With r2SCAN + SOC, we obtain for AlBiBaS$_{4}$ (P2$_{1}$/m) a σ/τ in the direction of maximum conductivity at zero doping and T = 900 K of 0.00023 ×10¹⁸ per Ω m s, an undoped electrical conductivity over relaxation time along the second principal axis at 900 K of 6.6e-05 ×10¹⁸ per Ω m s and an undoped electrical conductivity over relaxation time along the third principal axis at 900 K of 3.1e-05 ×10¹⁸ per Ω m s.

With r2SCAN + SOC, we obtain for electrons in yttrium scandate (YScO$_{3}$) (P6$_{3}$/mmc) a Seebeck coefficient at 900 K and a carrier concentration of 1e+18 cm⁻³ of -729 μV/K, a Seebeck coefficient at 900 K and a carrier concentration of 1e+19 cm⁻³ of -531 μV/K, a Seebeck coefficient at 900 K and a carrier concentration of 1e+20 cm⁻³ of -332 μV/K and a Seebeck coefficient at 900 K and a carrier concentration of 1e+21 cm⁻³ of -137 μV/K.

Calculations on YLaO$_{2}$Te (I4mm) with DFT-r2SCAN yield a r.m.s. amplitude of thermal vibration of La along the c-axis at T = 298 K of 0.081 Å, an rms vibrational amplitude of lanthanum in a direction perpendicular to c at 298 K of 0.074 Å, a r.m.s. amplitude of thermal vibration of Y along the c-axis at T = 298 K of 0.081 Å, an rms vibrational amplitude of yttrium in a direction perpendicular to c at 298 K of 0.079 Å, a r.m.s. amplitude of thermal vibration of O along the c-axis at T = 298 K of 0.095 Å and an rms vibrational amplitude of oxygen in a direction perpendicular to c at 298 K of 0.078 Å.

Calculations on Sr2CaAlO4F (Fmmm) with DFT-HSE06 yield an optical dielectric constant of 3.10, an optical index n of 1.76, a Δn of 0.008, an electronic zero-frequency reflectivity R(0) of 0.076 and an electronic dipole polarizability of 11.9 Å³ per formula unit.